DFT results

- Sn3Ge4Si3 (Cm), -3% (001) biaxial strain: r2SCAN meta-GGA N(E) within ~0.2 eV of E_F 0.086 states/eV per atom, energy relative to the unstrained structure 20.05 meV per atom, half-trace of the in-plane stress tensor (compression negative) -4.123 GPa